Within PBEsol on r2SCAN geometries, the point defect Auᵢ in tetragonal WSi₂ [I4/mmm] (remark: not checked against measurements; may not be converged with the cell's size) is found to have a solution energy (against bulk Au) of 6.28 eV.